| compound | symmetry | case | method | remark | result | experiment |
|---|---|---|---|---|---|---|
| CuSi2N3 | Cmc21 | (110) surface, 4.7 Å film | HSE06 | - | ionization energy 6.43 eV | - |
| rutile TiO2 | P4_2/mnm | - | PBE | - | E_form -3.02 eV per atom | formation enthalpy -912 kJ/mol (rutile, 298 K) |
| In2S2Te | C2 | - | PBE | - | average volume per atom 26.2 Å³ per atom | - |
| Hf2CN | Pm | - | PBEsol | - | density of states N(E) averaged over approximately EF ± 0.4 eV 0.221 states/eV per atom | - |
| Ni2MnGa | I4/mmm | (100)-oriented surface, 3.8-Å-thick slab | PBE | - | magnetization M 1.14 μ_B/atom | - |
| Cu4NH | P-42m | neutral H vacancy, under +1.2% of biaxial strain in the (001) plane, 24-atom cell, from the pure elements | SevenNet-l3i5 (machine-learned potential) | - | formation enthalpy -0.26 eV | - |
| NiPd | R-3m | (11-20)-oriented surface, 6.6-Å-thick slab | PBE | - | work function 4.35 eV | - |
| ordered Ga0.5Al0.5P | P3m1 | (11-20)-oriented surface, 9.6-Å-thick slab | PBEsol | - | ionization energy 5.63 eV | - |
| PbF2 | Fm-3m | Sb on the Pb site (Sb(Pb)), 1 of 8 replaced | PBEsol | - | energy of substitution 2.50 eV | - |
| TiSe2 | - | Sc on the Ti site (Sc(Ti)) in a sheet, 8.33% Sc doping | r2SCAN | - | work function 5.84 eV | - |
| Ti2CN | R-3m | (11-20)-oriented surface, 4.5-Å-thick slab | PBEsol | - | density of states N(E) averaged over approximately EF ± 0.2 eV 0.390 states/eV per atom | - |
| ordered Si0.125Ge0.875 | Cm | neutral Ge antisite on the Si site (Ge(Si)), calculated in a cell of 32 atoms | PBE | - | average outward displacement of the defect's nearest neighbors 0.039 Å; displacement d_max of the most displaced host atom 0.049 Å | - |
| Al4GeO8 | C2/m | neutral missing Al atom (v(Al)) (4-fold site), 26-atom supercell, elemental reference states | r2SCAN+D3(BJ) | doubtful: it includes the strain energy of another functional's geometry | formation enthalpy 12.91 eV | - |
| ordered Hf0.5Zr0.5O2 | - | film with its surfaces parallel to the (001) planes, thickness ≈ 7 Å, indexed as {100} in the underlying tetragonal cell | revTPSS | - | ionization energy 5.80 eV | - |
| Cr2Te3 | R-3 | neutral Te interstitial (Te(i)), calculated in a cell of 30 atoms | LDA | - | spin polarization near the Fermi level 7.14 %; largest local spin magnetic moment μ_spin 2.555 μB | - |
| Ti3CrCN3 | Cm | - | PBEsol | - | length of lattice vector a 9.773 Å; lattice parameter b 2.981 Å; unit-cell edge length c 5.116 Å; theoretical density 5.649 g/cc; average nearest-neighbour interatomic distance 2.052 Å; angle between the a and c axes of the conventional cell 100.1 deg | - |